Within DFT (LDA), K2PbClF6 [Fm-3m] is found to have a volume per atom of 19.1 A^3/atom.